DFT results

Crystal  Symmetry  System  Theory  Maximum atomic displacement in the host lattice [Å]
GeSn3  P-4m2, no. 115  neutral native Sn interstitial, biaxially strained by -1.6% in the (001) plane, cell of 32 atoms  PBE  3.107
ilmenite-type LiO3Ta  -  neutral native O interstitial, simulation box of 40 atoms  PBE  0.826
cubic Laves phase Pt2Y  -  neutral N in an interstitial position, simulation box of 24 atoms  LDA  0.421
MgNiO2  R-3m, no. 166  neutral H in an interstitial position, simulation box of 28 atoms  r2SCAN  0.256
Co2Hf  Fd-3m, no. 227  neutral N in an interstitial position, simulation box of 24 atoms  PBEsol  0.455
Al2CdO6Sn  P-3m1, no. 164  neutral Li in an interstitial position, simulation box of 30 atoms  r2SCAN+D3(BJ)  2.200
Si3Sn  P3m1, no. 156  neutral native Sn interstitial, simulation box of 36 atoms  PBE  3.023
Ge3Si13  Cm  neutral H interstitial, 32-atom cell  PBEsol  0.532
ZnCdAl4O8  F-43m  neutral H interstitial, 28-atom cell  PBE  0.683
CdHg2SeTe2  P3m1, no. 156  neutral native Te interstitial, simulation box of 24 atoms  PBEsol  1.380
Al3GaIn2N6  P3m1, no. 156  neutral H in an interstitial position, simulation box of 36 atoms  PBE  0.260
FeH8Mg2Sr  P-3m1, no. 164  neutral Li in an interstitial position, simulation box of 36 atoms  PBE  0.195
Ga2InP3  P3m1, no. 156  neutral O in an interstitial position, simulation box of 24 atoms  r2SCAN  0.465
S4SeTeZn6  P3m1, no. 156  neutral native S interstitial, simulation box of 36 atoms  PBEsol  0.923
Ba3O9Ti2Zr  Amm2, no. 38  neutral Zr-on-Ti antisite, simulation box of 30 atoms  r2SCAN  0.140
AlAs5Ga3In  Cm, no. 8  neutral native Ga interstitial, simulation box of 30 atoms  PBE  0.143